r²SCAN+D3(BJ) predicts that YbBi2O4I (space group P4/mmm) has a density of electronic states g(E) within roughly 0.4 eV on either side of the Fermi level of 1.378 states/eV per atom.
r2SCAN meta-GGA predicts that a substitutional sulfur impurity at the phosphorus site (S_P) in Y₂PTe (space group R3m) (25% S substitution) has a density of electronic states g(E) within roughly 0.4 eV on either side of the Fermi level of 0.407 states/eV per atom.
TM predicts that L12 PdCu3 (space group Pm-3m) has a density of electronic states g(E) within roughly 0.4 eV on either side of the Fermi level of 0.401 states/eV per atom.
r2SCAN meta-GGA gives a neutral Ni vacancy in Ba4Ni (space group Fdd2) (30-atom cell) a density of electronic states g(E) within roughly 0.4 eV on either side of the Fermi level of 1.035 states/eV per atom.
HSE06 hybrid DFT predicts that a substitutional hafnium impurity at the copper site (Hf_Cu) in distrontium cuprate (Sr₂CuO₃) (space group Immm) (site fraction 1/5) has a density of electronic states g(E) within roughly 0.4 eV on either side of the Fermi level of 0.201 states/eV per atom.
BEEF-vdW gives SrLaRu₂Si₂ (space group P4mm) a density of electronic states g(E) within roughly 0.4 eV on either side of the Fermi level of 0.649 states/eV per atom.
DFT (PBEsol) gives a substitutional iron impurity at the vanadium site (Fe_V) in WTiV₂O₈ (space group Cmmm) (site fraction 1/4) (remark: doubtful) a density of electronic states g(E) within roughly 0.4 eV on either side of the Fermi level of 0.480 states/eV per atom, a spin polarization around the Fermi energy of 4.37 %, a net spin magnetic moment per cell of 5.763 μB and a maximum local spin moment of 3.418 μB.
DFT (PBEsol) gives Ag8SbAsP (space group C2) a density of electronic states g(E) within roughly 0.4 eV on either side of the Fermi level of 0.248 states/eV per atom.
r2SCAN meta-GGA predicts that neutral palladium on the gold site (Pd_Au) in Pt₃Pd₄Au (space group C2/m) (calculated in a cell of 32 atoms) has a density of electronic states g(E) within roughly 0.4 eV on either side of the Fermi level of 1.486 states/eV per atom.
rev-vdW-DF2+U gives La₂NiN₂ (space group I4/mmm) (remark: doubtful: the average over energy may be far from the value at the Fermi level itself, and can even change the other way) a density of electronic states g(E) within roughly 0.4 eV on either side of the Fermi level of 0.249 states/eV per atom.
DFT (PBEsol) gives La₂Pd₂Pt₂AgGa₃ (space group I2₁2₁2₁) a density of electronic states g(E) within roughly 0.4 eV on either side of the Fermi level of 0.581 states/eV per atom and a formation energy referenced to the P-4m2 phases of La₂Pd₄AgGa₃ and La₂Pt₄AgGa₃ of -4.514 meV/atom.
DFT-LDA gives a neutral Hf interstitial in HfFeGe (space group P4/nmm) (24-atom cell) (remark: doubtful: the average over energy may be far from the value at the Fermi level itself, and can even change the other way) a density of electronic states g(E) within roughly 0.4 eV on either side of the Fermi level of 0.676 states/eV per atom.
SCAN+rVV10 predicts that a neutral niobium vacancy defect (Vac_Nb) (site 2 of 2) in Ta₄Nb₂C₃ (space group P3m1) (calculated in a cell of 36 atoms) has a density of electronic states g(E) within roughly 0.4 eV on either side of the Fermi level of 0.353 states/eV per atom.
optB88-vdW gives Ta2NbRu3GeSi2 (space group Amm2) a density of electronic states g(E) within roughly 0.4 eV on either side of the Fermi level of 0.660 states/eV per atom.
DFT (PBEsol) gives a neutral V vacancy (site 2 of 4) in Hf3NbV8 (space group Cm) (36-atom cell) (remark: doubtful: it relaxed to a cell whose proportions differ from the given one's by over 8%) a density of electronic states g(E) within roughly 0.4 eV on either side of the Fermi level of 1.465 states/eV per atom.
r2SCAN meta-GGA gives Y6LiCu11Sn3Ge9 (space group P2) a density of electronic states g(E) within roughly 0.4 eV on either side of the Fermi level of 0.305 states/eV per atom.